crystal	symmetry	method	remark	result
Ta₄W₄PtC₄N₃	P6̄m2	DFT-PBEsol	-	bulk modulus 358 GPa
MnGa(AsF₆)F₆	P1	r2SCAN+U+rVV10	the magnetic order is undecided	largest atomic moment 2.34 μB; magnetisation 0.20 T; lead of parallel spins over the best other order 0.0 meV per magnetic atom